DFT results

We ran r²SCAN+rVV10 on one He atom in amorphous-phase SiO2 (bottleneck of one cell, ring = 7 Si + 7 O, d(bottleneck center–nearest atom) = 2.29 Å in the unperturbed host, guest–host d_min = 2.38 Å for He···O) (remark: a learned potential made the glass) and found that its hop length is 4.4 angstrom, its largest shift in position of a glass atom from before to after the hop is 0.0 angstrom, its Em of that single hop from its higher-energy site (coarser settings) is 0.20 eV and its ΔE‡ for that one hop from the deeper to the shallower site (coarser settings) is 0.22 eV. We ran DFT-HSE06 on Re on Ga's site in InGaZnO4 in P2/m (Ga and Zn ordered in rows, charge +3, spin 1/2, about Cs symmetry, nucleus: In with 6 O at 2.14 to 2.38 Å, 3.74 Å from the atom with the most spin) and found that its CQ(¹¹⁵In) is 238 MHz, its EFG asymmetry parameter η is 0.45, its N↑ − N↓ in the atom's Voronoi cell is 0.005 electrons, its atomic s spin population ρs (PAW sphere) is 0.001 electrons, its PAW-sphere p spin population of the atom is 0.002 electrons and its atomic d spin population ρd (PAW sphere) is 0.002 electrons.